First-principles data

Crystal	Space group	Case	Functional	Remark	Result
Sc$_{2}$MnRh$_{3}$	P$\bar{3}$m1, No. 164	-	PBEsol	-	N(E) within ~0.2 eV of E$_{F}$ 0.291 states/eV per atom; spin polarization near E$_{F}$ 22.98 %; G$_{H}$ 70.53 GPa; Young's modulus (Voigt–Reuss–Hill average) 185.2 GPa; C$_{11}$ 263.1 GPa; C$_{12}$ 121.3 GPa
AgCu$_{4}$Al$_{2}$	-	(100)-oriented slab, approximately 8 Å thick, indexed in the unit cell of the ordered structure	PBEsol	-	N(E) within ~0.2 eV of E$_{F}$ 0.327 states/eV per atom
PbSn2Se2Te	P3m1	(11-20) surface, 8.6 Å film	r2SCAN+rVV10	doubtful: it includes the strain energy of another functional's geometry	surface energy σ 0.36 J m-2
In$_{2}$GaAl$_{4}$P$_{7}$	Imm2, No. 44	point defect $\mathrm{Tl_{In}}$, 1 in every 4 substituted	HISS	-	calculated largest eigenvalue gap in the neighborhood of the Fermi level 2.218 eV; calculated gap between the highest occupied and lowest unoccupied levels 2.218 eV
CaPtAs	P$\bar{6}$m2, No. 187	point defect $\mathrm{Sr_{Ca}}$, 25% Sr-doped	optB88-vdW	-	N(E) within ~0.4 eV of E$_{F}$ 0.474 states/eV per atom
ordered Mg$_{0.25}$Cd$_{0.75}$Te	P$\bar{4}$3m, No. 215	point defect $\mathrm{Bi_{Te}}$, 1 in every 16 substituted	r2SCAN+D3(BJ)	doubtful	net spin magnetisation per cell 1 Bohr magnetons; largest atomic spin magnetic moment 0.211 Bohr magnetons
ZrPd2Au	I4/mmm	Cu substituting for Pd, 1 in 16	LDA	doubtful: it includes the strain energy of another functional's geometry	ΔE$_{sub}$ 1.16 eV
KAgInCl$_{6}$ (100)	C2, No. 5	slab thickness = 13.8 Å	TM	-	VBM depth below vacuum 6.49 eV
Ga2Al	P4/mmm	neutral Ga-on-Al antisite, 54-atom cell, Ga-rich	PBEsol+D3(BJ)	-	formation energy E$_{f}$ 0.23 eV
HfVSe$_{4}$	P2$_{1}$/m, No. 11	-	HSE06+D3(BJ)	doubtful: the run may have ended in a false, metastable or unconverged electronic or spin state	N(E) within ~0.4 eV of E$_{F}$ 0.248 states/eV per atom
Y$_{2}$AlFeI$_{2}$	Cm, No. 8	-	r2SCAN+D3(BJ)	doubtful: it includes the strain energy of another functional's geometry	ΔE$_{mix}$ vs. P$\bar{3}$m1 YAlI and P$\bar{3}$m1 YFeI 51.93 meV/atom
YRuIn3	Pm-3m	Pt substituting for Ru, 1 in 6	PBEsol	doubtful	ΔE$_{sub}$ -1.12 eV
La$_{5}$Sn$_{2}$Ge (010)	Pbam, No. 55	slab thickness = 12.7 Å	vdW-DF2	-	N(E) within ~0.2 eV of E$_{F}$ 1.003 states/eV per atom
CaBi$_{2}$F$_{8}$	I4/mmm, No. 139	-	HSE06	-	electron effective mass 0.53 m0
Ca$_{2}$MgZnBi$_{4}$	C2, No. 5	point defect $\mathrm{Au_{Zn}}$, 1 in every 4 substituted	PET-MAD-S 1.6 (machine-learned potential)	-	ΔE$_{sub}$ -0.38 eV
CdHg6SeTe6	Imm2	-	HSE06	-	calculated gap between the highest occupied and lowest unoccupied levels 0.000 eV